{"compound": "hexagonal Al2InAs", "space_group": "P63/mmc", "system": "2 GPa", "method": "DFT (PBEsol)", "density of states within about 0.2 eV of the Fermi level [states/eV per atom]": 0.430}
{"compound": "GaSbO4", "space_group": "P3121", "method": "DFT-LDA", "density [g/cm³]": 5.037, "mean distance to the nearest neighbour [Å]": 1.836, "lattice constant a [Å]": 4.973, "lattice constant c [Å]": 11.79, "mean distance from the Sb site to its 4 nearest neighbours [Å]": 1.888, "expt.": "GaSbO4 (tetragonal, P42/mnm): density = 6.57 g/cm³ (powder, from lattice parameters, X-ray density)"}